Calculated properties

Crystal	Space group	Case	Functional	Remark	Result
CoRuNi2Ge4	Pm	-	GGA-PBEsol	-	shortest distance from Co to its first shell of neighbours 2.359 Å; longest distance from Co to its first shell of neighbours 2.562 Å
monoclinic B4 Co1 Fe3	Pm	-	GGA-PBE	-	shortest distance from Co to its first shell of neighbours 2.100 Å; longest distance from Co to its first shell of neighbours 2.135 Å
hexagonal Co1 Ru3	P-6m2	-1% biaxial strain in the (0001) plane	GGA-PBEsol	doubtful	shortest distance from Co to its first shell of neighbours 2.521 Å; strain normal to the (0001) plane 0.039 %
monoclinic Co1 Ge2 Ni3 Si2	Pm	-	GGA-PBEsol	-	shortest distance from Co to its first shell of neighbours 2.242 Å; longest distance from Co to its first shell of neighbours 2.729 Å
orthorhombic Al3 Co1 Cu2	Fmm2	-	GGA-PBEsol	doubtful	shortest distance from Co to its first shell of neighbours 2.503 Å
Fe2CoNiB4	Pm	-	GGA-PBEsol	-	shortest distance from Co to its first shell of neighbours 2.074 Å; longest distance from Co to its first shell of neighbours 2.118 Å
monoclinic C8 Co1 Mn1 Ta6	C2/m	-	GGA-PBEsol	-	shortest distance from Co to its first shell of neighbours 2.066 Å; longest distance from Co to its first shell of neighbours 2.066 Å
Fe3Co4Ni5	P2/m	-	GGA-PBEsol	-	shortest distance from Co to its first shell of neighbours 2.445 Å; longest distance from Co to its first shell of neighbours 2.478 Å
monoclinic Co5 Fe8 Ni3	P2/m	-	GGA-PBE	-	shortest distance from Co to its first shell of neighbours 2.446 Å; longest distance from Co to its first shell of neighbours 3.069 Å
monoclinic Co1 Fe7	P2/m	-	GGA-PBE	-	shortest distance from Co to its first shell of neighbours 2.454 Å; longest distance from Co to its first shell of neighbours 2.462 Å
orthorhombic Co1 Ge1 Ni1 Si1	Pmn21	-2.4% biaxial strain in the (001) plane	GGA-PBE	doubtful	shortest distance from Co to its first shell of neighbours 2.321 Å; longest distance from Co to its first shell of neighbours 2.840 Å
hexagonal As1 Au1 Co1	P-62m	at 7.5 GPa	GGA-PBEsol	doubtful	shortest distance from Co to its first shell of neighbours 2.552 Å
monoclinic Co3 O6 Pd2 Pt1	C2/m	-	GGA-PBEsol	-	shortest distance from Co to its first shell of neighbours 1.881 Å; longest distance from Co to its first shell of neighbours 1.893 Å
IrCo2	C2/c	-	GGA-PBE	-	shortest distance from Co to its first shell of neighbours 2.559 Å; longest distance from Co to its first shell of neighbours 2.622 Å
monoclinic Co1 Ge4 Ni1 Pd2	Pm	-	GGA-PBEsol	-	shortest distance from Co to its first shell of neighbours 2.384 Å; longest distance from Co to its first shell of neighbours 2.923 Å